Simulation summary

[r²SCAN+rVV10] Ru (0001), bare, H2 adsorbed on a full inhibitor layer of methanesulfonic acid (bound by MeSO3H → CH3SO3* + ½ H2; 5.7 per nm²), A = 1.57 nm² per cell (remark: the reference surface relaxed to a lower form): shortest adsorbate–surface H–Ru distance (H of the adsorbate, Ru of the surface) = 1.80 Å, relative lengthening of the adsorbate's most stretched H-H bond on adsorption = 12 %, total Bader charge of the adsorbed molecule = 0.07 e